A (001)-oriented slab of BaMgS2 (~9 Å thick, indexed on the ordered crystal's axes, outermost Ba replaced by Pb) was studied in WC, where its theoretical smallest direct gap equals 1.796 eV.
A (100)-oriented surface of Na2TlPS4 (space group I-42m, No. 121) (3.5 Å thick) was studied in HSE, where its theoretical smallest direct gap equals 2.769 eV.
Within HSE, a (100)-oriented surface of LaSe2 (space group Immm, No. 71) (8.6 Å thick) is found to have a theoretical smallest direct gap of 1.931 eV.
A (100)-oriented surface of ordered Rb0.8K0.2F (space group I4/mmm, No. 139) (7.9 Å thick) was studied in r²SCAN, where its theoretical smallest direct gap equals 5.265 eV.